First-principles data

- cobalt monosilicide [P2₁3, no. 198], random distribution of B on the Si sublattice, starting from ferromagnetic order, with defects on 24% of silicon positions, or 12.0 out of 100 sites in the crystal: LDA on PBEsol geometries average magnitude of the atomic magnetic moments 0.01 μ_B, highest absolute value of the atom-resolved magnetic moments m_i 0.17 μ_B
- trichromium silicide [Pm3̄n, no. 223], atomic site-swapping disorder, S = 0.75, where S = 1 is full order and S = 0 a random alloy, magnetic moments started ferromagnetic: DFT-PBEsol average magnitude of the atomic magnetic moments 0.00 μ_B, highest absolute value of the atom-resolved magnetic moments m_i 0.02 μ_B